Calculated properties

Calculations on BCl3 on an amorphous Si2N2O substrate functionalized with NH2 (1.7/nm²), OH (3.4/nm²) and NH (3.4/nm²) (molecular adsorption, coverage 0.85 nm⁻²) with r2SCAN+rVV10 (remark: one small patch, and a learned potential made the glass; the surface is metastable, as it has a lower form; a bond of the surface opens) yield a Bader net charge on the adsorbed molecule or its fragments of -0.01 e and a shift in the local vacuum level above the surface upon adsorption of 1.19 eV. With LDA, we obtain for layered hexagonal Ga0.75Sc0.25N doped with 8.33 cat% In, held flat (zero pressure, one Ga32Sc12In4N48 SQS) (remark: not checked against measurements) a ΔE vs. wurtzite (B4) of 245.7 meV per formula unit. With r2SCAN+rVV10, we obtain for an isolated Mo adatom on the bare InP(110) surface (remark: this method missed its lab check on metal adatoms; the adatom is metastable, as it's lower once it enters or rearranges the surface; it lies within the top layers, so is no ordinary adatom; functionals disagree on its spin) an adatom adsorption energy, E_ads = E(slab+atom) − E(slab) − E(atom) of -2.732 eV. With r2SCAN with spin–orbit coupling, we obtain for cubic Cu2TiAl intermetallic (space group Fm-3m) (remark: not checked against measurements) an AFS (sum of spin-up and spin-down) of 26.6 Å⁻², an average Fermi velocity of 5.52 ×10⁵ m/s and a Fermi-level DOS per atom of 0.402 states/(eV atom). With r2SCAN+rVV10 + harmonic transition-state theory on rescaled r2SCAN geometries and vibrations, we obtain for migration of the N interstitial in hexagonal Ti (space group P6_3/mmc) (along the slowest direction, in the (001) plane) (remark: the same calculation in r2SCAN missed its lab check on diffusivities) a log10 of the diffusion coefficient in m²/s at 100 °C of -39.9, a log10 of the diffusion coefficient in m²/s at 400 °C of -24.7, a log10 of the diffusion coefficient in m²/s at 800 °C of -17.7, an activation energy for diffusion from the Arrhenius slope at 400 °C of 2.52 eV and a common logarithm of the diffusion frequency factor D₀ in m²/s at 400 °C of -5.9. With ωB97M-V//r2SCAN+rVV10, we obtain for the reaction O-H* + BuCHCH2 → O-(BuCHCH2·H)* (BuCHCH2 = 1-hexene) on amorphous SiO2 surface bearing 4.1 OH groups per nm² (lateral cell area: 1.45 nm²) (remark: r2SCAN+rVV10 missed its lab check on barriers; a higher saddle may lie on the way; an unconfirmed saddle; one patch of a glass that a learned potential made; the slab has a lower form) a ΔE‡ (from the adsorbed state) of 1.81 eV and an ETS − E(separated reactants) of 0.96 eV. With r²SCAN, we obtain for a Ga atom (bonded to 4 O; 3.77 Å from the defect) at an O vacancy holding one H (charge -1; as H on metal; the missing O was bonded to 3 Ga; nearest metals Ga at 1.1 Å, Ga at 1.6 Å, Ga at 2.5 Å, Ga at 3.1 Å and Ga at 3.4 Å) in amorphous Ga2O3 (remark: such values missed their lab check; a learned potential made the glass; metals trap two of the electrons, and in HSE06 such forms are almost never as stable as charge +1) a ⁷¹Ga quadrupole coupling constant (C_Q) of -16.9 MHz and an asymmetry ηQ of the quadrupole coupling tensor of 0.72. With LC-ωPBE-D3(BJ)/SMD//B3LYP-D4, we obtain for the aqueous cleavage of the Si-O bond of SiH(OSiH3)2-OSiH3 (a cluster model of hydrogen silsesquioxane) by water (helped by H3PO4) (microsolvated by 3 extra waters, 1 mol/L etchant, associative route) (remark: this method missed its lab check; the change with temperature is unreliable) a log10 of the Eyring rate constant per bond (s⁻¹) at 80 °C and 1 M etchant of 0.1 and a log10 of the Eyring rate constant per bond (s⁻¹) at 160 °C and 1 M etchant of 0.4. With ωB97M-V//r2SCAN+rVV10 with a CCSD(T) cluster correction, we obtain for the etch step (*Si)2(*SiH)Si(OH) + H2O(g) + H2O(g) → (*Si)(*SiH)Si(OH)2 + *SiH + H2O(g) (H2O breaking the Si-Si back bond, with a second H2O as the proton's relay) on Si(100)-(2×1):H with one H on each dimer atom (lateral cell area of 1.18 nm²) (remark: not checked against measurements) an E_coads of both molecules before reaction (negative if bound) of -0.90 eV, a reaction energy from the separated reactants to the separated products of -0.31 eV, a ΔE from separated reactants to adsorbed products, prior to desorption of -0.72 eV and a ΔE_des of the gaseous product of 0.41 eV. Calculations on the reaction Si-H + H2 → Si-H + H2 of one molecule with one Si-H bond in SiN:H (amorphous, H content 20 at.%, model Si44N62H26) (cleavage of one typical 1.45 Å bond between the attacked Si (bonded to 1 H, 3 N) and H (bonded to 1 Si)) with r2SCAN+rVV10 (remark: this method missed its lab check on reaction energies; the glass is a bond-switching model; an exchange, so it measures only a rearrangement of the glass) yield a ΔGr (byproduct removed to the gas phase, T = 25 °C, pi = 1 bar for every gas) of 0.00 eV, a ΔGr (byproduct removed to the gas phase, T = 400 °C, pi = 1 bar for every gas) of 0.00 eV and a ΔGr (byproduct removed to the gas phase, T = 900 °C, pi = 1 bar for every gas) of 0.00 eV. With harmonic transition-state theory on optB88-vdW//rev-vdW-DF2, we obtain for the reaction Mo(NH3)F* → Mo(NH2)F* + H* on Mo/N-terminated β-Mo2N(001) (remark: the same calculation in rev-vdW-DF2 missed its lab check on barriers) a log10 of the forward rate constant in s⁻¹ at 200 °C of 7.2, a log10 of the forward rate constant in s⁻¹ at 300 °C of 7.9, a log10 of the forward rate constant in s⁻¹ at 400 °C of 8.5 and a log10 of the reverse reaction rate per site in s⁻¹ at unit coverages and 300 °C of -2.2. With PBE0-D3(BJ)/SMD//B3LYP-D4, we obtain for the aq. reaction producing H2O + Si(OH)2(SiH3)2 from H2O2 + SiH(OH)(SiH3)2 (non-ionized species at 1 mol·L⁻¹ in pure water, solvent not modeled explicitly) (remark: checked against only a few measurements) a free energy of reaction ΔGr (T = 25 °C) of -423.0 kJ mol⁻¹. Calculations on a recoiling O atom in HfO2 (monoclinic baddeleyite structure, axes a < b < c, β = 99°, bonded to 4 Hf, 192-atom cell at 0 K, kicked along [-1 0.34 0.28], 20° from pointing at a bonded neighbour, on a line that passes 0.7 Å from the Hf atom 2.0 Å ahead) with r2SCAN molecular dynamics (remark: the pseudopotentials are a few % off in the closest collision) yield a maximum PKA displacement at a recoil energy of 27.1 eV of 1.80 Å and a maximum PKA displacement at a recoil energy of 29.7 eV of 3.48 Å. Calculations on the reaction Ti(HN(CH3)2)(N(CH3)2)2(NH2)(Cp)* → Ti(N(CH3)2)2(NH2)(Cp)* + HN(CH3)2* on N/Ti-terminated TiN(100) with rev-vdW-DF2 (remark: this method missed its lab check) yield an Ea from the adsorbed reactant of 0.03 eV. Calculations on a C interstitial defect in tetragonal Al3Ti intermetallic (space group I4/mmm) (Al3Ti-type structure) with r²SCAN yield a ΔV_rel, 256-site supercell of 6.2 Å^3, a shortest defect–Al distance of 1.99 Å and a Bader charge of the C defect atom of -3.03 e. With HSE06, we obtain for oxygen interstitial near the heterointerface of an amorphous HfO2 film on amorphous InGaZnO4 (1.4 Å inside a-InGaZnO4 from interface 1, coordinated by 1 O (q = +2) or by 1 Ga and 3 Zn (q = -2)) (remark: one site in one model; shallow levels aren't counted; includes a wider rearrangement of the stack; the defect moves or rebonds away from this site) an equilibrium trap charge state with EF at Ev of a-InGaZnO4 of 2 e and a stable charge state with the Fermi level at the conduction band minimum of a-InGaZnO4 of -2 e. Calculations on L12 NbRu3 (geometry optimized at the r²SCAN level) with HSE06 yield an average Fermi velocity of 7.48 ×10⁵ m/s. With r2SCAN+rVV10, we obtain for a (110) superlattice of rutile TiO2 and HfO2 (1 and 1 cation planes in turn, stress-free, space group Pm) (remark: not checked against measurements) a mean bond distance around Ti of 1.947 Å, a smallest nearest-neighbor distance around Ti of 1.811 Å, an effective CN of Ti atoms of 5.1, a maximum atomic displacement of Ti relative to its ideal position of 0.23 Å, a mean bond distance around Hf of 2.060 Å and a smallest nearest-neighbor distance around Hf of 2.043 Å. With transition-state theory on RPBE with r2SCAN+rVV10's prefactor, we obtain for a single Ru adatom on the Pt(100) surface (remark: the same calculation in r2SCAN+rVV10 missed its lab check on barriers) an adatom hop rate per path along the easy diffusion direction at 25 °C of 2.5e-07 s⁻¹, an adatom hop rate per path along the easy diffusion direction at 100 °C of 0.0017 s⁻¹, an adatom hop rate per path along the easy diffusion direction at 250 °C of 41 s⁻¹ and an adatom hop rate per path along the easy diffusion direction at 400 °C of 11000 s⁻¹. With r²SCAN, we obtain for a V_O filled by one H in amorphous In-Ga-O, In:Ga = 2:1 (q = -1, H–In = 1.79 and 2.02 Å, nearest O at 2.83 Å from H) (remark: a learned potential made the glass; this method's wavenumbers just missed their lab check) an ω_max of H (harmonic) of 1566 cm^-1 and a Bader atomic charge of H of -0.42 e. Calculations on a C–F defect pair (C_Al–F_O) in α-Al2O3 (space group R-3c) (ground-state structure at each charge state q) with DD-r2SCAN (remark: not checked against measurements) yield a relaxation volume of the defect with charge 0 of 0.7 Å^3, a formation energy sensitivity to equibiaxial tensile strain in the (001) plane for the defect with charge 0, ∂E_form/∂ε of 54 meV/%, a rate of change of the formation energy with uniaxial-stress tensile strain along [100], q = 0, lowest value over orientations of 10 meV/% and a highest slope of formation energy vs. tensile strain among defect orientations, uniaxial stress along [100], charge 0 of 32 meV/%. Calculations on a C atom (in C2H3O2; bonded to 2 O and C) of reacted acetic acid (split into C2H3O2 (on Al) and H (on N)) on clean (10-10) surface of AlN (coverage 1.08 × 10¹⁴ cm⁻²) with r2SCAN ΔSCF on r2SCAN+rVV10 geometries (remark: not checked against measurements; other products may be lower) yield an initial-state contribution to the C 1s core-level shift relative to C bonded to 2 O and C in gas-phase AcOH of 1.19 eV. With CCSD(T) with measured sublimation enthalpies and rev-vdW-DF2's formation energy of the solid, we obtain for the reaction Ta((CH3)3CN)(N(CH3)2)3(g) + Si2H6(g) → TaSi2(s) + CH3C(CH2)CH3(g) + 2 CH3NCH2(g) + 2 HCN(g) + 13/2 H2(g) a reaction enthalpy at 298 K of 4.80 eV. Calculations on shear displacement of 1/2[1-10] across the (111) slip plane in cubic Al3Sc intermetallic (space group Pm-3m) (interplanar spacing at the slip plane 2.34 Å, 2% biaxial tensile strain in the slip plane) with LDA on r2SCAN geometries (remark: not checked against measurements) yield a γus (normal and lateral relaxation) of 710 mJ/m².